r²SCAN+rVV10 predicts that sodium cadmium indium chloride (Na<sub>3</sub>CdIn<sub>3</sub>Cl<sub>8</sub>) (R-3m) has an electron density of states mass of 0.61 m_e, an effective density of conduction states at 300 K of 1.2e+19 per cm³, a distance to the next conduction band of 0.63 eV, a hole mass of 1.5 m_e, a hole density of states mass of 3.6 m_e and an effective density of valence states at 300 K of 1.7e+20 per cm³.
r²SCAN+rVV10 predicts that potassium indium chloride (K<sub>2</sub>InCl<sub>3</sub>) (Pmmn) has an electron density of states mass of 2.7 m_e, an effective density of conduction states at 300 K of 1.1e+20 per cm³, a distance to the next conduction band of 0.00 eV, a hole mass of 1.0 m_e, a hole density of states mass of 3.6 m_e and an effective density of valence states at 300 K of 1.7e+20 per cm³.